First-principles data

HSE06 hybrid DFT gives orthorhombic PbCuMn₂Cl₈ (space group Cmmm, #65) a calculated band gap of 1.62 eV.

HSE06 hybrid DFT predicts that BaMnFeP2 (space group I-4m2) has a calculated band gap of 0.26 eV.

HSE06 hybrid DFT gives tetragonal ZnFe₂F₆ (space group P4₂/mnm, #136) a calculated band gap of 3.24 eV.

HSE06 hybrid DFT predicts that tetragonal Cs₂Mg₂BiSb (space group P4mm, #99) has a calculated band gap of 1.23 eV.

HSE06 hybrid DFT predicts that monoclinic CaAgPdF₆ (space group C2/c, #15) has a calculated band gap of 1.79 eV.

r2SCAN meta-GGA predicts that Ce3YN4 (space group Cmmm) has a calculated band gap of 0.00 eV.

HSE06 hybrid DFT gives cubic Rb₂KLuCl₆ (space group Fm-3m, #225) a calculated band gap of 6.23 eV.

HSE06 hybrid DFT gives tetragonal SrNdH₅ (space group I4₁md, #109) (remark: 4f levels left out) a calculated band gap of 1.54 eV.